First-principles data

compound & space group & theory & result \\
\hline
In$_2$MgNaCl$_5$ & Cmc2$_1$ & r2SCAN+rVV10 & E above hull 62 meV atom⁻¹; cohesive energy of the solid 3.25 eV/atom; mass density 3.18 g/cc \\
U$_2$CaSr$_3$N$_6$ & C2/m & DFT (r2SCAN) & d$_{NN}$(U–N) 2.11 angstrom; d$_{NN}$(Ca–N) 2.51 angstrom; d$_{NN}$(Sr–N) 2.58 angstrom \\
Ru$_3$Ra$_6$O$_{12}$Cl$_2$ & P-3m1 & DFT (r2SCAN) & d$_{NN}$(Ru–O) 1.88 angstrom; d$_{NN}$(Ra–O) 2.64 angstrom; d$_{NN}$(Ra–Cl) 3.23 angstrom \\
Ni$_5$Ca$_6$O$_{15}$ & P2$_1$ & r2SCAN+U & average electron effective mass 12.00 m₀ \\
Ag1 O3 Se1 & P2$_1$/m & r2SCAN+rVV10 & formation energy per atom -0.5 eV/atom \\
NbThC$_2$ & Pnma & DFT (r2SCAN) & Im ε$_{inter}$ at ħω = 0.5 eV 42; Im ε$_{inter}$ at ħω = 0.75 eV 32; Im ε$_{inter}$ at ħω = 1 eV 19; Im ε$_{inter}$ at ħω = 1.25 eV 18; Im ε$_{inter}$ at ħω = 1.5 eV 16; Im ε$_{inter}$ at ħω = 2 eV 16 \\
Ag$_2$SbPS$_4$ & Cm & DFT (r2SCAN) & mass density 4.43 g/cc \\
AuPd$_6$Te & Fm-3m & DFT (r2SCAN) & unscreened plasma energy of the conduction electrons 3.58 eV; lowest plasmon energy 21.57 eV; −Re(ε)/Im(ε) at a wavelength of 633 nm 0.26; solar absorptivity of the opaque material 37 %; daylight transmission at 10 nm thickness 22 %; average interband contribution to Im(ε) in the 800–2500 nm range 52 \\